Calculated properties

* TaRu5 [Cmmm]: MACE-MPA-0 (machine-learned potential) Hill-averaged shear modulus G_H 145.5 GPa, VRH Young's modulus 371.3 GPa, Hill-averaged Poisson ratio 0.276, aggregate compressional wave velocity V_P 6.033 km s⁻¹, transverse wave speed c_T in a polycrystalline solid 3.356 km s⁻¹, θ_D from the mean sound velocity 454.2 K
* Zn2Cd2SeTe3 [Pmm2, no. 25]: Stillinger-Weber (force field) Hill-averaged shear modulus G_H 22.43 GPa, VRH Young's modulus 58.85 GPa, Hill-averaged Poisson ratio 0.312, aggregate compressional wave velocity V_P 3.773 km s⁻¹, transverse wave speed c_T in a polycrystalline solid 1.973 km s⁻¹, θ_D from the mean sound velocity 212.8 K
* Al2Ru4TaTi [P4/mmm, no. 123]: PET-OMAD-S (machine-learned potential) Hill-averaged shear modulus G_H 114.7 GPa, VRH Young's modulus 292.9 GPa, elastic stiffness coefficient c11 369.6 GPa, elastic stiffness coefficient c12 148.9 GPa, elastic stiffness coefficient c13 135.3 GPa, elastic stiffness coefficient c33 385.8 GPa
* Ti2CO [R3m, no. 160]: MACE-MPA-0 (machine-learned potential) Hill-averaged shear modulus G_H 91.93 GPa, VRH Young's modulus 236.8 GPa, elastic stiffness coefficient c11 356.3 GPa, elastic stiffness coefficient c12 105.4 GPa, elastic stiffness coefficient c13 88.60 GPa, elastic stiffness coefficient c33 396.7 GPa